PbZnSe2, ultrathin sheet, +1.5% biaxial strain in its plane by PET-OMat-S+D3(BJ) (machine-learned potential) -> lowest optical phonon frequency at Γ (imaginary shown as negative) 21.68 cm^-1
6H-ZnSe (P63mc), +1.5% uniaxial strain along [1-100] by r²SCAN -> average electron effective mass 0.13 m₀ [measured: unstrained ZnSe (F-43m): electron mass 0.14 m_e (298 K)]
rhombohedral InGaMgO4 (R3m), +1% uniaxial strain along [0001] by PBE (remark: doubtful) -> harmonic average of the effective mass of holes over crystal directions 2.904 m₀
Ruddlesden-Popper Sr2ZrO4 (I4/mmm), +1% uniaxial strain along [110], other dimensions held by r²SCAN -> theoretical direct band gap 3.858 eV
hexagonal ordered Si0.5Ge0.5 (P63mc), -4.5% biaxial strain in the (0001) plane by PBEsol -> lowest optical phonon frequency at Γ (imaginary shown as negative) 47.73 cm^-1
SrCaHf2O6 (I-42m), -3.6% biaxial strain in the (001) plane by r²SCAN (remark: doubtful) -> harmonic average of the effective mass of holes over crystal directions 0.849 m₀
HgNO3 (R3m) by PBEsol -> formation enthalpy -0.3 eV/atom
rhombohedral Mg3Al2S6 (R3) by r²SCAN -> average electron effective mass 0.33 m₀